Simulation summary

Calculations on a (110) slab of face-centered cubic gold (13.2 Å thick layer) with EAM (force field) yield an E_surf of 0.98 J/m^2. In experiments on Au (Fm-3m), the mean surface energy is 1.35 J/m² (solid-vapor interface).